Simulation summary

Crystal & System & Functional & Remark & Result \\
\hline
clean Pt(111) & O atom (bonded to O, and to 2 Pt of the surface) of intact adsorbed O2, surface coverage 0.94 nm⁻² & r2SCAN ΔSCF on r2SCAN+rVV10 geometries & - & O 1s core-level binding energy relative to E$_F$ (calibrated against one experimental peak) 531.30 eV \\
hydroxylated rutile SnO$_2$(110) with terminal OH groups at 4.7 per nm² and bridging OH groups at 4.7 per nm² & surface O atom (bonded to H and Sn, and to Ti of the adsorbate; 0.1 Å above the adsorbate-free surface's top heavy atom) beside the adsorbed product of the step O-H* + TiCl4 → O-TiCl3* + HCl, surface coverage 0.78 nm⁻² & PBEsol ΔSCF on r2SCAN+rVV10 geometries & its lab check passed, but had no case like this; the product may have lower forms & O 1s binding energy (referenced to the vacuum level of the adsorbate-free surface, calibrated to one measured line) 536.77 eV; O 1s binding energy shift relative to the substrate peak 0.83 eV \\
α-cristobalite SiO$_2$(101) surface with 4.9 single silanol groups per nm² & surface O atom (bonded to Si, and to Sb of the adsorbate; 0.4 Å below the adsorbate-free surface's top heavy atom) beside the adsorbed product of the step O-Sb(OEt)2* + H → O-Sb(OEt)(OCHMe)* + H2 (earlier: Sb(OEt)3 binds at O-H and loses OEt as EtOH), surface coverage 0.61 nm⁻² & PBEsol ΔSCF on r2SCAN+rVV10 geometries & its lab check passed, but had no case like this; the product may have lower forms; less sure, as electrons probably drifted into a level that the hole pulls down & O 1s binding energy (referenced to the vacuum level of the adsorbate-free surface, calibrated to one measured line) 537.10 eV; O 1s binding energy shift relative to the substrate peak -0.84 eV \\
hydroxylated hexagonal La$_2$O$_3$(0001) (10.0 OH/nm²) & surface O atom (bonded to 3 La, and to Zr of the adsorbate; 0.3 Å below the adsorbate-free surface's top heavy atom) beside the adsorbed product of the step O-Zr(NEtMe)3* + H2O → O-Zr(NEtMe)2(OH)* + HNEtMe (earlier: Zr(NEtMe)4 binds at O-H and loses NEtMe as HNEtMe), surface coverage 0.83 nm⁻² & r2SCAN ΔSCF on r2SCAN+rVV10 geometries & its lab check passed, but had no case like this; one of several forms of this termination; the surface is metastable, as it has a lower form; the product may have lower forms; a little less sure, as it converged slowly & O 1s binding energy (referenced to the vacuum level of the adsorbate-free surface, calibrated to one measured line) 533.16 eV \\
hydroxylated wurtzite ZnO(10-10), with 3.0 terminal OH, 3.0 bridging OH and 3.0 H2O per nm² & surface O atom (bonded to H and 3 Zn; donating an H bond to O; 1.8 Å below the adsorbate-free surface's top heavy atom) beside reacted hexafluoroacetylacetone (enol) (split into C5HF6O2 (on Zn) and H (on O)), coverage 0.75 per nm² & HSE06 ΔSCF on r2SCAN+rVV10 geometries & its lab check passed, but had no case like this; other products may be lower & O 1s binding energy (referenced to the vacuum level of the adsorbate-free surface, calibrated to one measured line) 536.73 eV; O 1s binding energy shift relative to the substrate peak 1.78 eV \\
sandwich of non-crystalline SiO$_2$ between ruthenium (0001) slabs enriched in oxygen by 1.1 atoms per nm² & O atom (bonded to 1 Nb at 1.98 Å and 3 Ru at 2.14 to 2.20 Å; bonded to the added Nb; 1.5 Å outside the electrode's outer plane) at Nb on Si's site (2.5 Å into the amorphous SiO2 from the electrode's outer plane) in a stack & PBEsol ΔSCF on r2SCAN geometries & atoms' shifts narrowly missed their lab check; one small model of the interface; the oxide's binding energies are probably too high & Fermi-level-referenced O 1s binding energy (calibrated with one measured line) 530.73 eV \\
bare monoclinic HfO2(-111) & O atom (in C11H10Co2O5; bonded to C, and to Hf of the surface; one of 2 alike) of the adsorbed product of the step CCTBA → CO* + C11H10Co2O5* (CCTBA dissociates at its Co-C bond), coverage 0.76 per nm² & r2SCAN ΔSCF on r2SCAN+rVV10 geometries & its lab check passed, but had no case like this; the product may have lower forms; less sure, as electrons probably drifted into a level that the hole pulls down & O 1s binding energy (referenced to the vacuum level of the adsorbate-free surface, calibrated to one measured line) 538.99 eV; O 1s binding energy shift relative to the substrate peak 3.51 eV; final-state contribution to the O 1s core-level shift relative to the substrate peak 0.53 eV \\
clean Pd(111) & O atom (in C5MoO5; bonded to C; O-C 1.16 Å; one of 3 alike) of reacted Mo(CO)6 (split into C5MoO5 (on Pd) and CO (on Pd)), surface coverage 0.95 nm⁻² & PBEsol ΔSCF on r2SCAN+rVV10 geometries & its lab check passed, but had no case like this; other products may be lower & O 1s core-level binding energy relative to E$_F$ (calibrated against one experimental peak) 531.31 eV \\
clean W(110) & O atom (bonded to C, and to 2 W of the surface; one of 2 alike) of intact adsorbed CoCp(CO)2, surface coverage 0.88 nm⁻² & RPBE ΔSCF on r2SCAN+rVV10 geometries & its lab check passed, but had no case like this; at best metastable, as a reacted form is lower & O 1s core-level binding energy relative to E$_F$ (calibrated against one experimental peak) 531.33 eV \\
(100)-oriented Si$_{0.5}$Ge$_{0.5}$ in the 2×1 dimer reconstruction with one chemisorbed Cl at every dimer atom & O atom (in OH; bonded to H, and to 2 Si of the surface) of reacted H2O2 (split into 2 × OH (on Si)), surface coverage 0.82 nm⁻² & r2SCAN ΔSCF on r2SCAN+rVV10 geometries & one random arrangement of the alloy; other products may be lower & O 1s binding energy (referenced to the vacuum level of the adsorbate-free surface, calibrated to one measured line) 538.49 eV \\
hydroxylated α-Al$_2$O$_3$(0001) surface with 15.3 bridging OH groups per nm² & O atom (bonded to C and Zr; one of 4 alike) of intact adsorbed Zr(OMe)4, surface coverage 0.73 nm⁻² & r2SCAN ΔSCF on r2SCAN+rVV10 geometries & its lab check passed, but had no case like this & O 1s binding energy (referenced to the vacuum level of the adsorbate-free surface, calibrated to one measured line) 534.79 eV; O 1s binding energy shift relative to the substrate peak 0.55 eV; initial-state contribution to the O 1s core-level shift relative to the substrate peak 0.40 eV; final-state contribution to the O 1s core-level shift relative to the substrate peak 0.15 eV \\
AlN(0001), with three F for every four top Al atoms & O atom (bonded to C, and to Al of the surface) of intact adsorbed acetylacetone (enol), coverage 1.00 per nm² & HSE06 ΔSCF on r2SCAN+rVV10 geometries & its lab check passed, but had no case like this; the slab has an unscreened polarization field; the slab's own field lowers the top's lines by roughly 0.55 eV against the substrate's; a bond of the surface opens & O 1s binding energy (referenced to the vacuum level of the adsorbate-free surface, calibrated to one measured line) 538.61 eV \\
bare Ge(100), with buckled dimers (p(2×2)) & O atom (bonded to C; O-C 1.16 Å) of intact adsorbed dicobalt hexacarbonyl tert-butylacetylene, coverage 0.78 per nm² & HSE06 ΔSCF on r2SCAN+rVV10 geometries & its lab check passed, but had no case like this; partly dissociated, with a bond stretched by over 18% & O 1s binding energy (referenced to the vacuum level of the adsorbate-free surface, calibrated to one measured line) 537.08 eV \\
0.25 ML O(fcc)/Ir(111)-(2×2) & surface O atom (bonded to Ir, and to Ta of the adsorbate; 0.7 Å above the adsorbate-free surface's top heavy atom) beside intact adsorbed TaF5, surface coverage 0.98 nm⁻² & PBEsol ΔSCF on r2SCAN+rVV10 geometries & its lab check passed, but had no case like this; a bond of the surface opens & O 1s core-level binding energy relative to E$_F$ (calibrated against one experimental peak) 529.43 eV \\
bare cubic TaN(100), distorted & O atom (bonded to O, and to Ta of the surface; one of 2 alike) of intact adsorbed O3, coverage 0.65 per nm² & PBEsol ΔSCF on r2SCAN+rVV10 geometries & its lab check passed, but had no case like this; the thin slab distorts; the surface is metastable, as it has a lower form; the slab is probably too thin, so it may be 0.4 eV off; at best metastable, as a reacted form is lower & O 1s core-level binding energy relative to E$_F$ (calibrated against one experimental peak) 531.35 eV \\
bare (10$\bar{1}$0) face of GaN & O atom (bonded to C) of intact adsorbed CoCp(CO)2, surface coverage 1.01 nm⁻² & HSE06 ΔSCF on r2SCAN+rVV10 geometries & its lab check passed, but had no case like this & O 1s binding energy (referenced to the vacuum level of the adsorbate-free surface, calibrated to one measured line) 538.36 eV \\